Computed values

HSE06 gives vanadium replacing Ti in rutile (titania) (charge 0, spin 1/2, about C2v symmetry, nucleus: Ti with 6 O at 1.94 to 1.98 Å, 3.58 Å from the atom with the most spin, mean of 4 alike) (remark: not checked against measurements; its structure isn't quite that of the measured centre) a C_Q(⁴⁷Ti) of -18.1 MHz and a η_EFG of 0.38. DD-PBE0 on HSE06 geometries gives Pd replacing Ti in tetragonal strontium titanium oxide (I4/mcm) (charge -2, spin 1, about Ci symmetry, nucleus: Ti with 6 O at 1.80 to 2.02 Å, 3.89 Å from the atom with the most spin, mean of 2 alike) (remark: not checked against measurements; some of the distortion may be the host's own) a C_Q(⁴⁷Ti) of -27.8 MHz.